{"formula": "thorite (ThSiO₄)", "xc": "G0W0@r²SCAN", "bandgap calculated with G0W0 [eV]": 8.76}